When ZnSrAsCl in R-3m, no. 166 is calculated with r2SCAN+rVV10, the Zn quadrupolar coupling magnitude is 0.053 MHz, the highest Zn NQR frequency is 0.016 MHz, the main component V_zz of the EFG tensor at As is -4.46 ×10²¹ V/m², the EFG asymmetry parameter η at the As site is 0.00, the As quadrupolar coupling magnitude is 33.5 MHz and the highest As NQR frequency is 16.8 MHz. We ran r2SCAN on Rh4NiY2B4 in Fmmm, no. 69 and found that its 2p-projected electron count per B site in the occupied bands is 2.5 and its occupied B 2p band center relative to the Fermi level is -4.31 eV. When TiW7 in R-3m is calculated with r2SCAN, the mean atoms-in-molecules (AIM) charge on Ti is 1.24 e and the mean atoms-in-molecules (AIM) charge on W is -0.18 e. We ran r2SCAN on Zr2MgSc2 in P-3m1, no. 164 and found that its Sc 3d partial density of states at the Fermi level per eV per Sc atom is 0.74 and its Zr 4d partial density of states at the Fermi level per eV per Zr atom is 0.81. When NaMo6Se8 in R-3 is calculated with r2SCAN, the K_0 is 43 GPa. When Co2NiGa in Cmcm is calculated with r2SCAN, the main component V_zz of the EFG tensor at Co is -3.03 ×10²¹ V/m², the EFG asymmetry parameter η at the Co site is 0.21, the Co quadrupolar coupling magnitude is 30.8 MHz, the highest Co NQR frequency is 6.57 MHz, the main component V_zz of the EFG tensor at Ni is -1.71 ×10²¹ V/m² and the EFG asymmetry parameter η at the Ni site is 0.34. When 119Sn Mössbauer spectroscopy of SnRh4FeMg2 in P4/mmm, no. 123 is calculated with r2SCAN, the Sn Mössbauer isomer shift with respect to CaSnO3 or SnO2 is 1.27 mm/s, the Sn quadrupole splitting is -0.08 mm/s, the main component V_zz of the EFG tensor at Sn is 0.92 ×10²¹ V/m² and the EFG asymmetry parameter η at the Sn site is 0.00. We ran r2SCAN+rVV10 on C11H16ClN5O2 in Cc, no. 9 and found that its Pugh ratio (K/G) is 1.96, its P-wave velocity V_P is 3.84 km/s, its transverse elastic wave velocity v_t is 2.12 km/s, its mean sound velocity v_m is 2.36 km/s, its θ_Debye is 343 K and its minimum lattice thermal conductivity is 1.1 W/m-K. We ran r2SCAN+rVV10 on Ag(NH3)CN in Pbcm, no. 57 and found that its average Bader volume of Ag is 21.6 Å^3, its average Bader volume of C is 10.9 Å^3, its average Bader volume of N is 16.4 Å^3 and its average Bader volume of H is 3.0 Å^3. We ran r2SCAN on In3Nb2Sc4C3 in C2/c, no. 15 and found that its ħω_p is 2.95 eV, its r.m.s. Fermi speed is 3.39 ×10⁵ m/s, its bulk resistivity × electron mean free path is 21.3 ×10⁻¹⁶ Ω m², its lowest plasma frequency ω_p is 1.29 eV, its highest plasma frequency ω_p in any direction is 3.61 eV and its figure of merit ρλ along the optimal transport axis is 14.5 ×10⁻¹⁶ Ω m². We ran r2SCAN on Cu5Pt6 in P1, no. 1 and found that its mean atoms-in-molecules (AIM) charge on Pt is -0.27 e and its mean atoms-in-molecules (AIM) charge on Cu is 0.33 e. When TiZrSc2N4 in P2/m, no. 10 is calculated with r2SCAN, the real part of the dielectric constant at a wavelength of 633 nm is -2.2 and the imaginary part of the dielectric function at 633 nm is 2.3. We ran r2SCAN shifted to the HSE06 gap on RhFr4O5 in I4, no. 79 and found that its computed energy difference ΔE (absorption onset minus band gap) is 0.02 eV, its direct-transition absorption onset at α = 10 × 10⁴ cm⁻¹ is 2.18 eV, its direct optical absorption coefficient α at λ = 589 nm is 0.00 per μm and its theoretical maximum power conversion efficiency of a 0.5 μm thick solar cell from direct absorption is 19.4 %. We ran r2SCAN+rVV10 on NpAuLiTe3 in Cmcm, no. 63 and found that its ΔH_f is -0.83 eV atom⁻¹. When Fr2Pt3O8 in C2/m is calculated with r2SCAN, the mean atomic volume is 17.8 A^3/atom. When MnSn3P4O16 in Pm, no. 6 is calculated with r2SCAN+U, the 3p-projected electron count per P site in the occupied bands is 1.1, the occupied P 3p band center relative to the valence band maximum is -7.14 eV, the 2p-projected electron count per O site in the occupied bands is 5.0 and the occupied O 2p band center relative to the valence band maximum is -5.00 eV. When SnCuFeTi in F-43m, no. 216 is calculated with r2SCAN, the imaginary part of the interband dielectric function at 0.5 eV is 42, the imaginary part of the interband dielectric function at 0.75 eV is 31, the imaginary part of the interband dielectric function at 1 eV is 27, the imaginary part of the interband dielectric function at 1.25 eV is 20, the imaginary part of the interband dielectric function at 1.5 eV is 16 and the imaginary part of the interband dielectric function at 2 eV is 15. When GaFeMnW in F-43m, no. 216 is calculated with r2SCAN, the total magnetic moment per atom is 0.00 μB/atom. When FeCoBi2O6 in P4mm, no. 99 is calculated with r2SCAN+U shifted to the HSE06 gap, the direct-transition absorption onset at α = 1 × 10⁴ cm⁻¹ is 3.17 eV, the computed energy difference ΔE (absorption onset minus band gap) is 0.53 eV, the direct-transition absorption onset at α = 10 × 10⁴ cm⁻¹ is 3.29 eV, the direct optical absorption coefficient α at λ = 589 nm is 0.00 per μm and the theoretical maximum power conversion efficiency of a 0.5 μm thick solar cell from direct absorption is 2.5 %. When Si2As2O7 in P-1 is calculated with r2SCAN+rVV10, the average Bader volume of Si is 2.8 Å^3, the average Bader volume of As is 17.2 Å^3 and the average Bader volume of O is 16.5 Å^3. We ran r2SCAN+rVV10 on Sc6Sb5Te in C2/m (remark: metallic, and in good metals electrons carry most of the heat) and found that its Pugh ratio (K/G) is 1.64, its P-wave velocity V_P is 4.87 km/s, its transverse elastic wave velocity v_t is 2.82 km/s, its mean sound velocity v_m is 3.13 km/s, its θ_Debye is 319 K and its minimum lattice thermal conductivity is 0.68 W/m-K. When Mn2Co2IrPtAl2 in P-4m2 is calculated with r2SCAN, the elastic constant C11 is 349 GPa, the elastic constant C12 is 73.7 GPa, the elastic constant C13 is 155 GPa, the elastic constant C33 is 269 GPa, the elastic constant C44 is 136 GPa and the elastic constant C66 is 54.7 GPa. We ran r2SCAN+U on FeZnRb6O5 in Cm, no. 8 and found that its main component V_zz of the EFG tensor at Zn is 20.3 ×10²¹ V/m², its EFG asymmetry parameter η at the Zn site is 0.21, its Zn quadrupolar coupling magnitude is 60.0 MHz, its highest Zn NQR frequency is 17.8 MHz, its main component V_zz of the EFG tensor at Fe is 7.49 ×10²¹ V/m² and its EFG asymmetry parameter η at the Fe site is 0.43. When TaPd2Au2 in C2/m is calculated with r2SCAN, the optical reflectivity R at 450 nm is 51 %, the optical reflectivity R at 550 nm is 54 %, the optical reflectivity R at 633 nm is 55 % and the optical reflectivity R at 650 nm is 56 %.